Calculations on the Se_{Sn}^{0} defect (site 1 of 2) in Sn3TaSe8 [P-3m1, trigonal] (36-site supercell) with vdW-DF-C09 yield a near-Fermi-level density of states (DOS, window half-width ≈ 0.4 eV) of 0.216 states/eV per atom. Calculations on I substituting for Te in Te [Pm-3m] (1 in 64) with LDA yield a near-Fermi-level density of states (DOS, window half-width ≈ 0.4 eV) of 0.587 states/eV per atom. Calculations on FeCo3Ni12 [Amm2] with HSE06 (remark: doubtful: the run may have ended in a false, metastable or unconverged electronic or spin state) yield a near-Fermi-level density of states (DOS, window half-width ≈ 0.4 eV) of 0.321 states/eV per atom and a spin polarization near EF of -34.88 %. Calculations on the V_{Pd}^{0} defect in PdMoHf2 [Fm-3m, cubic] (32-site supercell) with r²SCAN+SOC yield a near-Fermi-level density of states (DOS, window half-width ≈ 0.4 eV) of 0.567 states/eV per atom. Calculations on IrRuMo4W2 [Pmmm, orthorhombic] with vdW-DF3-opt1 yield a near-Fermi-level density of states (DOS, window half-width ≈ 0.4 eV) of 1.060 states/eV per atom. Calculations on the V_{Rh}^{0} defect in In2PtRhBa [P4/nmm, tetragonal] (30-site supercell) with HSE06 yield a near-Fermi-level density of states (DOS, window half-width ≈ 0.4 eV) of 0.432 states/eV per atom. With HISS, we obtain for the Br_{Se} defect (site 1 of 3) in Sn2TaS3Se3 [P3m1, trigonal] (doped with 8.33% bromine) a near-Fermi-level density of states (DOS, window half-width ≈ 0.4 eV) of 0.278 states/eV per atom. Calculations on Sc3Te [Cmcm, orthorhombic] with PBEsol yield a near-Fermi-level density of states (DOS, window half-width ≈ 0.4 eV) of 1.136 states/eV per atom, a G_VRH of 38.69 GPa, an E_Hill of 98.17 GPa, a Poisson's ratio (Hill) of 0.269, a polycrystalline longitudinal sound velocity of 5.059 km/s and a speed of sound (shear waves, polycrystal) of 2.846 km/s. With TM, we obtain for the Pb_{Bi} defect (site 2 of 3) in Bi4RhLa2 [P-4m2, tetragonal] (1 of 16 replaced) a near-Fermi-level density of states (DOS, window half-width ≈ 0.4 eV) of 0.705 states/eV per atom. With r²SCAN, we obtain for Sn substituting for S in Cu3AsS4 [P-43m] (1 in 16) a near-Fermi-level density of states (DOS, window half-width ≈ 0.4 eV) of 0.305 states/eV per atom. Calculations on the Zn_{Sc}^{0} defect (8-fold site) in AlZn3Sc4 [R-3m, rhombohedral] (32-site supercell) with r²SCAN yield a near-Fermi-level density of states (DOS, window half-width ≈ 0.4 eV) of 0.654 states/eV per atom. With LDA, we obtain for Hf6InPb [P-6m2] a near-Fermi-level density of states (DOS, window half-width ≈ 0.4 eV) of 0.782 states/eV per atom.